formula & space group & theory & result \\
\hline
TlAgFeBr4 & I-4 & r2SCAN+U+rVV10 & hole mass (in the ab plane) 2.1 m_e; hole mass (along c) 3.3 m_e \\
hexagonal MgPtSr & P$\bar{6}$2m, no. 189 & DFT-r2SCAN & resistivity times mean free path along worst axis 25.4 ×10⁻¹⁶ Ω m² \\
monoclinic Al$_{2}$Fe$_{8}$Si & C2/m, no. 12 & DFT-r2SCAN & mean Bader basin volume (Fe) 12.8 Å³; mean Bader basin volume (Al) 7.8 Å³; mean Bader basin volume (Si) 14.0 Å³ \\
monoclinic Se$_{2}$V & C2/m, no. 12 & r2SCAN+rVV10 & colour CIELAB (L*) 70; colour CIELAB (a*) 0.00; colour CIELAB (b*) 12; colour CIELAB (C*) 12 \\